Computed values

1. alpha-Al2O3, Si-for-Al substitution neighboring a Si-for-Al substitution, charge +1, spin 1/2, about C1 symmetry, nucleus: Si with 6 O at 1.70 to 1.89 Å, part of the defect, 3.77 Å from the atom with the most spin: HSE06 hybrid DFT (remark: this charge is never the stable one; the isotropic part lacks core polarization) eigenvalue of A(²⁹Si) closest to zero -27.0 MHz, ²⁹Si hyperfine parameter A2 (principal values ordered by magnitude) -27.5 MHz, silicon-29 hyperfine interaction along the principal axis of strongest coupling -30.8 MHz
2. AlN, Ca-for-Al substitution neighboring a C-for-N substitution, charge -1, spin 1/2, about C3v symmetry, nucleus: N with 4 Al at 1.87 to 1.90 Å, 2.86 Å from the atom with the most spin, mean of 3 alike: HSE06 hybrid DFT p-orbital spin population in the atom's PAW sphere 0.029 electrons
3. BN (F-43m), Cl-for-N substitution, N_defect = 1E+20 cm-3, zero defect charge: PBEsol (partly with r2SCAN force constants) + T-matrix and Boltzmann transport (remark: the same calculation in r2SCAN missed its lab check; from a small supercell, whose images affect the defect strongly) phonon thermal conductivity at 300 K with the defect's mass mismatch but unchanged force constants 515 W/mK, LTC at 300 K with the defect modelled solely by changes in interatomic force constants 426 W/mK
4. uncoated RuAl(110) substrate, ordered monolayer of the alcohol C18H38O (R-OH → RO* + ½ H2, R = octadecyl), 3.99 molecules/nm², 1 per cell: rev-vdW-DF2 (remark: not checked against measurements; r2SCAN+rVV10's magnetism here may be an artefact) energy of reaction per attached molecule starting from the unfunctionalised substrate and the gas (negative if downhill) -2.55 eV, energy change per unit area on reaction of the gas with the uncoated surface (negative if energy is released) -10.2 eV/nm², work function of the bare surface 5.03 eV